r²SCAN+rVV10 gives orthorhombic Tl4O4Cl2IBr (Fmm2, no. 42) (remark: doubtful: it includes the strain energy of another functional's geometry) a ΔE_mix vs. Pmm2 Tl2O2ClBr and Pmm2 Tl2O2ClI of -3.461 meV atom⁻¹.